r2SCAN+rVV10 gives C5H4MnN2O5 in P21, No. 4 a mean Bader charge (Mn) of 1.61 e, a mean Bader charge (C) of 1.10 e, a mean Bader charge (O) of -1.28 e, a mean Bader charge (N) of -1.33 e and a mean Bader charge (H) of 0.50 e. r2SCAN predicts that InRu6Hf5 in Immm, No. 71 (remark: metallic, and in good metals electrons carry most of the heat) has a bulk over shear modulus of 1.97, a longitudinal sound speed of 5.11 km/s, a transverse sound speed of 2.81 km/s, a mean sound speed of 3.13 km/s, a Debye temperature of 365 K and a minimum lattice thermal conductivity of 0.91 W/(m K).